Simulation summary

Compound; Symmetry; Method; Result
LiYSiO4; P21/c, No. 14; HSE06; "electronic permittivity 2.89; lowest optical vibration at Γ 86 cm⁻¹; highest vibration at Γ, with the longitudinal shift 1044 cm⁻¹"
A-site-ordered perovskite NdCu3Fe4O12; -; PBEsol+U, on the structure from r2SCAN+U; electronic permittivity 14.76
CaZnF4; I41/a; r²SCAN; electronic permittivity 2.28
Tl2SeCl4; P4/mmm, No. 123; HSEsol; "electronic permittivity 3.85; lowest optical vibration at Γ 16 cm⁻¹; highest vibration at Γ, with the longitudinal shift 273 cm⁻¹"